DFT results

Compound	Symmetry	Case	Theory	Electron affinity (EA) [eV]
calcium stannate (CaSnO3)	#62	(001) facet, 11.2 Å thick film	DFT-LDA	4.9
lead(II) oxide (PbO)	#31	two-dimensional structure, 2 ML	PBE+D3(BJ)	2.5
PbSnBr4	-	two-dimensional structure	GGA-PBEsol	4.3
NaLiS2	C2/m	(010) surface, 9.2 Å film	GGA-PBEsol	3.6
monoclinic gallium(III) sulfide	#9	(010) facet, 6.6 Å thick film	HSE06@PBE	3.8
wurtzite boron phosphide	-	(10-10) facet, 8.3 Å thick film	HSEsol	4.2
PbGeS3	-	two-dimensional structure	GGA-PBEsol	3.7
Pb2SSe	#123	(110) facet, 9.0 Å thick film	GGA-PBEsol	3.8